Simulation summary

We ran PBEsol on the (110) surface of TbPo (Fm-3m) (9.0 Å film) and found that its vacuum work function is 3.06 eV.
We ran LDA on a tetragonal Zn5Pd4Hf(101) slab (P4/mmm) (d_slab = 12.1 Å) and found that its vacuum work function is 4.25 eV.
We ran PBEsol on an orthorhombic InCu2Pt3(010) slab (Cmmm) (d_slab = 12.1 Å) and found that its vacuum work function is 4.89 eV.
We ran r2SCAN on a monoclinic BiY3Te2(010) slab (C2/m) (d_slab = 13.0 Å) and found that its vacuum work function is 2.89 eV.
We ran PBEsol on a (010)-oriented slab of Ni2Pt (approx. thickness 11 Å, Pd instead of the outermost Ni) and found that its vacuum work function is 5.42 eV.
We ran r2SCAN on a tetragonal Al3Ni2V(110) slab (P4/mmm) (d_slab = 5.9 Å) (remark: doubtful) and found that its vacuum work function is 4.54 eV.
When the (111) surface of VPd3 (Pm-3m) (4.4 Å film) is calculated with BEEF-vdW, the vacuum work function is 5.10 eV.
We ran HSE03 on a tetragonal CuIrTi4(110) slab (P4/mmm) (d_slab = 6.4 Å) and found that its vacuum work function is 4.03 eV.
When a monoclinic Cu5Ni6Ta(001) slab (P2/m) (d_slab = 18.4 Å) is calculated with r²SCAN+rVV10, the vacuum work function is 4.95 eV.
When an orthorhombic AlCoMnB2(010) slab (Amm2) (d_slab = 10.1 Å) is calculated with r2SCAN, the vacuum work function is 4.85 eV.
We ran LDA on an orthorhombic Sn2AuNi(100) slab (Pmmn) (d_slab = 3.8 Å) and found that its vacuum work function is 4.71 eV.
When the (100) surface of LaRhPdSi2 (I-4m2) (6.2 Å film) is calculated with r2SCAN, the vacuum work function is 3.78 eV.
When an atomically thin sheet of TaHfS2Se2 is calculated with r²SCAN+rVV10, the vacuum work function is 5.06 eV.
We ran r2SCAN on a trigonal Nb2Ta6Ti(11-20) slab (P-3m1) (d_slab = 9.2 Å) and found that its vacuum work function is 4.79 eV.
We ran HSE06 on a rhombohedral Al2Ga2Co3(0001) slab (R-3m) (d_slab = 12.8 Å) and found that its vacuum work function is 4.69 eV.
We ran r²SCAN+SOC on the (110) surface of Ti2MoSb (P4/mmm) (12.0 Å film) and found that its vacuum work function is 4.35 eV.
We ran HSE06 on an orthorhombic GaY2Te(001) slab (Cmcm) (d_slab = 8.2 Å) and found that its vacuum work function is 3.23 eV.
When a (010)-oriented slab of Ni3Pt3Co (thickness: approx. 7 Å, indexing: ordered cell, substitution: Ru for outermost Pt) is calculated with HSEsol (remark: doubtful), the vacuum work function is 4.79 eV.
When the (010) surface of Hf5C4N (Immm) (6.9 Å film) is calculated with r²SCAN+SOC (remark: doubtful), the vacuum work function is 3.31 eV.
We ran optB88-vdW on a rhombohedral Rh2V3Ta3(10-10) slab (R32) (d_slab = 10.0 Å) and found that its vacuum work function is 3.85 eV.
When a tetragonal Ni2Cr(001) slab (I4/mmm) (d_slab = 21.3 Å) is calculated with MVS, the vacuum work function is 4.48 eV.
When the (110) surface of Mn2IrAl (F-43m) (4.1 Å film) is calculated with r²SCAN+rVV10, the vacuum work function is 4.27 eV.
We ran PBEsol on a rhombohedral PtSrBaSi(11-20) slab (R3m) (d_slab = 10.7 Å) and found that its vacuum work function is 2.71 eV.
When a tetragonal InNbHf(110) slab (I4mm) (d_slab = 12.5 Å) is calculated with r²SCAN+D3(BJ), the vacuum work function is 4.51 eV.
When the (110) surface of NbCoCuIn (F-43m) (8.7 Å film) is calculated with PBEsol, the vacuum work function is 4.48 eV.
When an atomically thin sheet of monoclinic Nb2TaHfS8 (C2/m) (1 layer thick) is calculated with r²SCAN+D3(BJ), the vacuum work function is 5.58 eV.
We ran optPBE-vdW on the (001) surface of PdGeBi (C2/m) (15.0 Å film) (remark: doubtful) and found that its vacuum work function is 4.28 eV.
When a (100) film of MnAl (about 8 Å thick (on the ordered crystal's own axes), with In for the outermost Al) is calculated with MS-PBEl (remark: doubtful), the vacuum work function is 4.33 eV.
When a (110)-oriented slab of Ru2TiSi (film thickness ~15 Å) is calculated with r2SCAN, the vacuum work function is 4.32 eV.
When a tetragonal Fe7Si(100) slab (I4/mmm) (d_slab = 9.8 Å) is calculated with r2SCAN, the vacuum work function is 4.84 eV.
We ran r2SCAN on a tetragonal InAu2Hf2(101) slab (P4_2/mnm) (d_slab = 10.2 Å) and found that its vacuum work function is 3.94 eV.
We ran PBEsol on an orthorhombic MoWC2(100) slab (Imm2) (d_slab = 4.3 Å) and found that its vacuum work function is 4.46 eV.